{"compound": "Cl substituting for Ir at the Σ3 (111)[1-10] symmetric tilt grain boundary in IrAl with the CsCl structure", "system": "lowest-energy site, one solute atom per 0.62 nm²", "method": "r²SCAN", "shortest Cl-Ir distance from the solute [Å]": 2.26, "shortest Cl-Al distance from the solute [Å]": 2.31, "Bader charge of the Cl solute [e]": -0.88, "Voronoi volume of the Cl solute [Å³]": 17.6}
{"compound": "gas-phase dissociation AlMe(vinyl)⁺ → Al(vinyl)⁺ + CH3", "method": "ωB97M-V//ωB97X-D3(BJ)", "remark": "not checked against measurements", "dissociation energy at 0 K [eV]": 3.50}
{"compound": "formation of the SeO₂F⁺/F⁻ ion pair (cation rearranged) in electron collisions with free SeO₂F₂ molecules", "method": "r2SCAN-D4//ωB97X-D3(BJ)", "remark": "not checked against measurements", "thermochemical threshold energy at 0 K [eV]": 10.89}
{"compound": "solid Al2(OSiMe3)2Cl4", "system": "molecular crystal, space group P21/c, Z = 2 in the primitive cell", "method": "rev-vdW-DF2", "mean Al-Cl bond length [Å]": 2.116, "mean Al-O bond length [Å]": 1.821, "mean bridged Al-Al distance [Å]": 2.687, "shortest intermolecular Cl-H contact [Å]": 2.80, "shortest intermolecular Cl-C contact [Å]": 3.66, "shortest intermolecular H-H contact [Å]": 2.54}
{"compound": "SiH₂I₂* dissociation to SiH₂I* + I* over Si-precovered, Si-terminated CoSi₂(111) (16.1 adatoms/nm²)", "system": "supercell area of 1.12 nm²", "method": "rev-vdW-DF2", "remark": "this method missed its lab check on clean surfaces' barriers", "activation barrier from the adsorbed reactant [eV]": 0.40, "reverse activation barrier from the separately adsorbed products [eV]": 1.48, "energy of the transition state relative to the gas-phase reactant [eV]": -0.12, "energy of the transition state less that on the clean surface, both relative to the gas [eV]": 0.07}
{"compound": "Cl-covered Si(001)-2×1", "system": "reaction BH3(g) + Cl* → BH2* + HCl(g) (exchange with a surface group; the two bonds swap partners) at a surface Ge atom next to Si, 2.36 nm² cell", "method": "HSE06-D3(BJ)//r2SCAN+rVV10 with a ωB97M-V cluster correction", "remark": "not checked against measurements", "adsorption energy before reaction (negative if bound) [eV]": -0.26, "reaction energy (from the separated reactants to the separated products) [eV]": 0.44, "reaction energy (from the separated reactants to the adsorbed products, before desorption) [eV]": 0.05, "desorption energy of the gaseous product [eV]": 0.39}
{"compound": "Sr-doped polar orthorhombic ZrO₂ (Pca2₁) with Sr on 3.12% of cation sites and charge-compensating vacancies on 1.56% of O sites", "system": "polar-phase (001) in-plane lattice, ε_∥ = -1%, this phase in its lowest-energy epitaxial orientation, single quasirandom Zr₃₁SrO₆₃ supercell", "method": "GGA-PBEsol", "remark": "not checked against measurements", "energy relative to the polar Pca21 film [meV per formula unit]": 0.0}
{"compound": "gaseous TaCl3(OEt)", "system": "name: trichloro(ethoxo)tantalum", "method": "ωB97M-V//ωB97X-D3(BJ)", "remark": "not checked against measurements; spin-contaminated", "adiabatic electron affinity [eV]": 1.62, "anion vertical detachment energy [eV]": 2.46}